Simulation summary

We ran SOGGA on the (100) face of orthorhombic AgInBi (Immm) (d_slab = 6.2 Å) (remark: doubtful: it includes the strain energy of another functional's geometry) and found that its surface energy per unit area is 0.70 J/m².
When monoclinic TiMnS4 (C2/m) is calculated with rVV10, the V/N is 18.9 Å3/atom.
When substitutional sodium on the scandium site in AlB2-type scandium diboride (sublattice concentration 1/8) is calculated with GGA-PBEsol, the DOS near EF (about ±0.4 eV) is 0.250 states/eV per atom.
When a neutral copper monovacancy in tetragonal LuCu2O4 (I41/a) (supercell size: 28 atoms) is calculated with GGA-PBEsol, the DOS near EF (about ±0.4 eV) is 0.307 states/eV per atom, the spin polarization P close to the Fermi level is 8.25 %, the net spin magnetic moment per cell is 0.652 μ_B and the largest on-site spin moment is 0.202 μ_B.
We ran PBEsol+D3(BJ) on the (100) face of tetragonal cadmium(II) oxide (I4/m) (d_slab = 9.0 Å) and found that its electron affinity is 4.67 eV.
When substitutional iron on the copper site in cubic Cu3AsS4 (P-43m) (sublattice concentration 1/12) is calculated with OFR2 (remark: doubtful: it includes the strain energy of another functional's geometry), the substitution energy is -0.16 eV.
We ran rVV10 on trigonal Ta6GeSe11 (P3) (widely separated impurity pair) and found that its DOS near EF (about ±0.4 eV) is 0.693 states/eV per atom and its pair association energy (negative favors association) is -0.122 eV.
When orthorhombic Ag3GaAl2 (Pmmn) is calculated with PET-OMAD-S (machine-learned potential), the V/N is 16.2 Å3/atom.